Computed values

Pd13B2 [P-1] by r2SCAN => modulus of rigidity (G) 42 GPa, tensile modulus 116 GPa
Tl2SnAs2O6 [P-3m1] by r2SCAN+rVV10 => modulus of rigidity (G) 20 GPa, tensile modulus 54 GPa